Calculated properties

Q: What does rev-vdW-DF2//r2SCAN+rVV10 give for W(110)-(2×1)-O (0.5 ML, threefold hollow sites) after adsorption of 10.6 Cl atoms/nm² (simulation cell with a 1.13 nm² cross-section parallel to the surface) (remark: a rebuilt layer, which a real surface needn't reach; r2SCAN+rVV10 missed its lab check on level shifts)?
A: The surface work function is 6.22 eV and the Δφ vs. the unmodified surface is 0.96 eV.